{"formula": "LuNi₅", "sg": "P6/mmm, No. 191", "case": "under uniaxial strain of +2% in the [0001] direction", "xc": "HSE", "remark": "doubtful", "strain energy per atom [meV per atom]": 3.661, "uniaxial normal stress (compression negative) [GPa]": 4.237}
{"formula": "Li₂PbGeSe₄", "sg": "I4̄2m, No. 121", "xc": "GGA-PBEsol", "enthalpy of formation [eV/atom]": -0.71}
{"formula": "ThSeF₂", "sg": "Pmmn, No. 59", "xc": "SevenNet-l3i5 (machine-learned potential)", "volume [Å3/atom]": 17.6}
{"formula": "Ti₂ZrSe₂Te₄", "sg": "P3m1, No. 156", "xc": "r2SCAN+rVV10", "electronic density of states near the Fermi level (within about 0.2 eV) [states/eV per atom]": 0.483}